Crystal, Symmetry, Case, Functional, Remark, Formation enthalpy [eV]
Cd5Hg3S4Se4, R3m, "neutral Hg interstitial, 48-atom cell, from the pure elements", hybrid DFT (HSE06), doubtful: it includes the strain energy of another functional's geometry, 2.20
triclinic SrBiBS4, P-1, "neutral Sr vacancy (V_Sr), 28-atom cell, chemical potentials of the pure elements", DFT (r2SCAN), -, 6.52
monoclinic TaW3S5Se3, Pm, "neutral S vacancy (V_S) (site 2 of 5), 24-atom cell, chemical potentials of the pure elements", r2SCAN+D3(BJ)-ATM, doubtful: it includes the strain energy of another functional's geometry, 3.81
trigonal AuCu5Sn3Bi3, P3m1, "neutral Au-on-Sn antisite defect (Au_Sn) (site 2 of 3), 36-atom cell, chemical potentials of the pure elements", hybrid DFT (HSE06), doubtful: it includes the strain energy of another functional's geometry, 0.40
hexagonal GeSi2, P6_3/mmc, "neutral Ge interstitial (Ge_i), in the silicon-rich limit, using a cell of 36 atoms", PET-OMat-S (machine-learned potential), -, 2.87
Rh2Pd, P-3m1, "neutral B interstitial, 27-atom cell, Pd-rich", DFT (r2SCAN), -, -0.47
monoclinic ZrCu6Ga6, C2/m, "neutral Cu vacancy (V_Cu) (site 1 of 2), 26-atom cell, chemical potentials of the pure elements", hybrid DFT (HSE06), doubtful: it includes the strain energy of another functional's geometry, 0.85
Ti7Al6, R-3m, "neutral Ti vacancy (14-fold site), 52-atom cell, Ti-rich", DFT (LDA), doubtful: it includes the strain energy of another functional's geometry, 2.47